Simulation summary

Calculations on a vacancy–lanthanum defect pair (V_O–La_Zr) in baddeleyite (ZrO2) (charge +2, spin 1/2, on the O site with 3 Zr at a mean 2.09 Å, about C1 symmetry, nucleus: Zr with 6 O at 1.98 to 2.15 Å, 2.15 Å from the atom with the most spin) with HSE06 hybrid DFT yield a ⁹¹Zr quadrupole coupling constant C_Q of 54.1 MHz, a nuclear quadrupole coupling asymmetry η of 0.32, an atomic spin population (Voronoi partitioning) of -0.024 electrons, a s-orbital spin population in the atom's PAW sphere of -0.003 electrons, a site-projected net spin of p character (PAW sphere) of -0.001 electrons and a d-orbital spin population in the atom's PAW sphere of -0.018 electrons.